Calculated properties

* underdense amorphous InGaZnO4 of density 4.75 g/cm³, Zn atom (neighbours O at 1.95, 1.97, 1.98 and 2.03 Å; nearest metal Zn at 3.04 Å), defect-free, quenched sample 3: HSE06 ΔSCF on r2SCAN geometries (remark: not checked against measurements; a learned potential made the glass) core-electron binding energy shift ΔCEBE of Zn 2p from the Zn mean in the defect-free film -0.04 eV
* rutile TiO2, Al atom occupying a Ti lattice site neighboring an O vacancy, charge 0, spin 1/2, about C1 symmetry, nucleus: O with 3 Ti at 1.87 to 2.01 Å, 2.01 Å from the atom with the most spin: HSE06 hybrid DFT isotropic ¹⁷O HFCC 7.54 MHz, anisotropic ¹⁷O hyperfine coupling constant b (A∥ = a + 2b) -3.82 MHz, ¹⁷O C_Q 1.22 MHz, EFG asymmetry parameter η 0.88, spin-up minus spin-down electron count in the atom's Voronoi cell 0.019 electrons, integrated s spin density inside the atomic PAW sphere -0.001 electrons
* α-Al2O3(0001) hydroxylated to 15.3 bridge-bonded OH per nm², ordered monolayer of the silanetriol C8H20O3Si (O-H* + R-Si(OH)3 → O-Si(OH)2R* + H2O, R = octyl), 5.11 molecules per nm², 1 per cell: rev-vdW-DF2 (remark: not checked against measurements; the silanes aren't cross-linked) energy of reaction per attached molecule starting from the unfunctionalised substrate and the gas (negative if downhill) -0.57 eV, SAM formation energy per area vs the unfunctionalized surface and gas-phase precursor (favorable when negative) -2.9 eV/nm²
* gaseous PtOCl, name: chlorooxoplatinum: ωB97M-V//ωB97X-D3(BJ) platinum 6s content of the orbital containing the added electron in the relaxed negative ion 45 %, platinum 5d content of the orbital containing the added electron in the relaxed negative ion 40 %, oxygen 2p content of the orbital containing the added electron in the relaxed negative ion 13 %, rms radius of the added electron's orbital at the anion equilibrium geometry 1.5 Å
* amorphous HfO2 with 6.7 OH per nm², surface Hf atom (bonded to 6 O, and to O of the adsorbate; 3.0 Å below the adsorbate-free surface's top heavy atom) beside intact adsorbed BuOH, coverage 0.84 per nm²: r2SCAN+rVV10 (remark: one small patch, and a learned potential made the glass) shortest Hf-O bond distance 2.06 Å, longest Hf-O bond distance 2.35 Å, surface–adsorbate Hf–O bond length 2.26 Å
* H2 adsorbed on Ru(0001) precovered with 2.0 tmm per nm², 1.02 nm² cell, tmm: trimethylenemethane: rev-vdW-DF2 nearest-neighbour H_ads–Ru_surf distance 1.71 Å, hydrogen–hydrogen bond length in the adsorbate 0.96 Å
* gaseous CMe4, name: neopentane: ωB97M-V//ωB97X-D3(BJ) IE_v 11.09 eV, adiabatic IE 9.92 eV
* CoSi2, (375) surface, fluorite structure, unreconstructed, terrace ending in a whole Si-Co-Si layer, vicinal to (111), third lowest-energy edge termination in PBEsol at midway chemical potentials, whose least coordinated atom is Co with 4 neighbours, with 1 fewer Si atom per period than the crystal and its terraces would have: RPBE on rescaled PBEsol geometries (remark: not checked against measurements) work function φ 4.53 eV
* Al(CH3CH(CH2)CH3)3 adsorbed on Al-terminated γ-TiAl(110): optB88-vdW//rev-vdW-DF2 (remark: the same calculation in rev-vdW-DF2 missed its lab check on binding energies; some starts fell apart, so it may be short-lived) harmonic ΔG_ads at 200 °C, 10 Pa 0.37 eV, harmonic ΔG_ads at 300 °C, 10 Pa 0.69 eV, harmonic ΔG_ads at 400 °C, 10 Pa 1.00 eV
* clean (0001) surface of hexagonal La2O3, C atom (in C6H18HfN3; bonded to 3 H and N; one of 6 alike) of the adsorbed product of the step Hf(NMe2)4 → Hf(NMe2)3* + NMe2*, coverage 0.83 per nm²: r2SCAN ΔSCF on r2SCAN+rVV10 geometries (remark: not checked against measurements; the product may have lower forms; a little less sure, as it converged slowly) C 1s CLS vs. the C site with one N and 3 H as bonded neighbours in gas-phase TDMAHf -1.36 eV, part of the C 1s core-level shift arising from screening of the core hole, referenced to C bonded to 3 H and N in tetrakis(dimethylamino)hafnium vapor -0.86 eV
* hexagonal Zr5RuSb3 (P6_3/mcm), r2SCAN structure: r2SCAN meta-GGA ballistic conductance per unit area across the (0001) plane 0.468 ×10¹⁵ S/m², ballistic conductance per unit area across the (10-10) plane 0.310 ×10¹⁵ S/m², ballistic conductance per unit area across the (11-20) plane 0.312 ×10¹⁵ S/m², ballistic conductance per unit area across the (10-11) plane 0.422 ×10¹⁵ S/m²
* anatase-phase TiO2 with 4 F substituted for O and 1 Ti atom removed in a cell of 8 formula units, lowest arrangement found, stress-free, space group P2, the ideal anatase cell's axes a ≤ b, single domain at 0 K and fixed strain: r2SCAN+rVV10 with PBEsol's Born charges and ε∞ (remark: this method missed its lab check) smallest principal component of the static permittivity tensor 20.4, intermediate principal value of the static permittivity tensor 48.4, static relative permittivity ε_r (maximum principal value) 61.0
* α-quartz GeO2, Mo in an interstitial position, with the pure elements as reservoirs: rev-vdW-DF2 with HSE06 band edges (remark: a lower state may be missing; an unsure finite-size correction; not checked against measurements) formation energy with the Fermi level at midgap 0.21 eV, stable charge state q at midgap E_F 2 e
* a-Si3N4 surface bearing 4.3 NH2 groups and 4.3 NH groups per nm², reaction NH2* + APTES → C9H22NO3Si* + NH3 (APTES = (3-aminopropyl)triethoxysilane), 1.16 nm² cell: rev-vdW-DF2//r2SCAN+rVV10 (remark: r2SCAN+rVV10 missed its lab check on barriers; crowded by its periodic images; its edge-sharing tetrahedra may be unusually reactive; one patch of a glass that a learned potential made; the slab has a lower form) activation barrier relative to the adsorbed state 1.66 eV, transition-state energy referenced to the reactants at infinite separation 0.41 eV
* α-cristobalite SiO2(101) with a single-silanol density of 4.9 nm⁻², band of the C-H stretch of CH bonded to two C and Ru (4 modes per cell) at the reacting site after the step O-H* + Ru(EtCp)(dmpd) → O-Ru(EtCp)* + Hdmpd (dmpd = 2,4-dimethylpentadienyl), 1.6 nm² cell: rev-vdW-DF2 (remark: not checked against measurements; the product may have lower forms) infrared band strength per cell for out-of-plane polarisation 3.0 km/mol
* one Ta atom on a perfect, vacancy-free 1H-MoTe2 ML sheet (freestanding): RPBE on r2SCAN+rVV10 geometries (remark: the same calculation in r2SCAN+rVV10 missed its lab check; the top is a crossing of two electronic states) penetration transition-state energy vs. free atom -1.30 eV
* cubic Al3Sc (Pm-3m), disorder due to antisite defects, long-range order parameter 0.00, where 1 is ordered and 0 random: LDA on PBEsol geometries (remark: the lattice partly rebuilt itself on relaxing; a cell changed shape, which a film might not allow) density of states at the Fermi level 0.57 states/(eV atom), ΔE per atom with respect to the ideal crystal 0.272 eV/atom
* CCCC dissociation into CCC and atomic C on the Al-terminated (001) surface of θ-CuAl2: harmonic transition-state theory on r2SCAN+rVV10//rev-vdW-DF2 (remark: the same calculation in rev-vdW-DF2 missed its lab check on barriers; the surface itself rearranges; a much lower path may exist) log₁₀(k_−1/s⁻¹), reverse step, per site with θ = 1 for each reacting adsorbate, T = 300 °C 3.2
* amorphous SiO_x (x = 1.5) in a supercell of composition Si44O66, reaction Si-O + H2O → Si-OH + H-O of one molecule with one Si-O bond, at one 1.64 Å bond picked for a low transition state, with the attacked Si bonded to 3 O and 1 Si, and the leaving O to 2 Si at an angle of 141° to the bond: r2SCAN+rVV10 (remark: barely checked against measurements; the glass is a bond-switching model; probably about 0.2 eV too low, to judge by coupled cluster on molecules) transition state energy E_TS (referenced to the free gas and pristine glass) 0.41 eV, activation energy relative to the molecule's lowest-energy state next to the bond 0.88 eV
* a-InGaO (In:Ga = 3:1), Ga atom (bonded to 4 O; 3.03 Å from the defect) at an O vacancy (charge +2; the missing O was bonded to 3 In and 1 Ga; nearest metals In at 2.4 Å, In at 2.4 Å, In at 2.7 Å, Ga at 3.0 Å and Ga at 3.5 Å): r2SCAN meta-GGA (remark: such values missed their lab check; a learned potential made the glass; includes a lasting rearrangement of the glass) gallium-71 quadrupolar coupling C_Q 17.0 MHz, EFG asymmetry parameter η 0.80
* the gas-phase ion-pair formation e⁻ + RhMeCl2 → RhMeCl⁺ + Cl⁻ + e⁻: r2SCAN-D4//ωB97X-D3(BJ) (remark: not checked against measurements; a ground state's spin is unsure) E_th (thermochemical, 0 K) 8.29 eV
* Cl substituting for one Mo atom at a depth of 4.6 Å in Si-terminated hexagonal MoSi2(10-11), Cl relaxes off the site: r2SCAN+rVV10 on rescaled rev-vdW-DF2 geometries (remark: the same calculation in rev-vdW-DF2 missed its lab check on pure metals; a host atom moved far off its site) incorporation energy of Cl in place of Mo (Cl supplied by gaseous HCl minus ½ H2, displaced atom going to crystalline Mo) 5.78 eV
* HCl* on β-Ga2O3(010) fluorinated with 2.9 on-top and 8.7 bridging F per nm², coverage 0.73 per nm², intact: HSE06-D3//r2SCAN+rVV10 (remark: not checked against measurements; partly dissociated, with a bond stretched by over 18%; the surface is metastable, as it has a lower form) electronic adsorption energy ΔE_ads, exothermic negative -0.96 eV
* wurtzite-structure AlN with 6.25% cation-site occupancy by hafnium and 2.08% charge-compensating metal-site vacancies, (0001) film at 0% biaxial strain, one quasi-random Al44Hf3N48 cell: r2SCAN+rVV10 (remark: this method missed its lab check) k_t^2 9.1 %